Calculated properties

interstitial boron at the (211) twin boundary in C11b WSi₂, most stable interstitial site, solute coverage of 1 atom per 0.85 nm²
functional: r²SCAN
remark: not checked against measurements
ΔE for moving the solute from an interstitial site in bulk WSi₂ to the segregation site (negative = downhill): -2.11 eV